Computed values

With r2SCAN meta-GGA, we obtain for BaAuSn (space group P-6m2) (remark: doubtful: it includes the strain energy of another functional's geometry) a formation energy from the elements of -0.8 eV per atom.
Calculations on TaRu2In (space group Fm-3m) (sheared by +4.5% between the [110] and [001] axes) with DFT (PBEsol) (remark: doubtful: the average over energy may be far from the value at the Fermi level itself, and can even change the other way) yield a N(E) within ~0.2 eV of EF of 0.133 states/eV per atom.
With r2SCAN meta-GGA, we obtain for SrNi3O4 (space group Cmmm) a magnetic moment per atom of 0.2 μ_B/atom.
Calculations on In5AlAs4Sb2 (space group Pmm2) (sheared by +5.4% between the [010] and [100] axes) with HSE06 hybrid DFT yield a calculated E_gap of 0.2 eV.